DFT results

According to PBEsol, Pd7AlGe2 (I4/mmm, #139) has a calculated band gap of 0.0 eV. At the r2SCAN level, LiLa2TaO6 (P21/c, #14) (strained +2.4% in shear between [100] and [010]) shows a ΔE vs. the undeformed cell of 1.127 meV atom⁻¹ and a σ_shear of 1.164 GPa. At the HSE06 level, CsRb2PO4 (I-42m, #121) (remark: doubtful: two programs disagree under PBEsol) shows a reciprocal of the direction-averaged inverse hole effective mass of 4.457 m₀. At the MACE-MPA-0 (machine-learned potential) level, Hf3TaCu4 (P4/mmm) shows a formation energy from the elements of 0.0 eV atom⁻¹.